Crystal, Symmetry, Case, Functional, Remark, "Distance between Zn and its closest neighboring atom at the core, charge -1 [Å]", "net atomic charge of Zn at the dislocation core from Löwdin population analysis, charge state -1 [e]", "Core-centre distance of the minimum-energy site, charge -1 [Å]", "Excess Voronoi volume of its most stable site in the clean dislocation core, for charge state -1 [%]"
gallium phosphide, No. 216, "Zn_Ga at the Ga core of the Lomer edge dislocation, Burgers vector 1/2⟨110⟩, line along ⟨110⟩, glide plane (001), core structure: 5/7 ring, one defect per 15.4 Å of line", r²SCAN, the crystal between the cell's cores is strongly sheared, 2.32, 1.28, 8.8, 1.3